ilmenite-type calcium metaplumbate was studied in DFT-r2SCAN, where its calculated band gap equals 2.0 eV.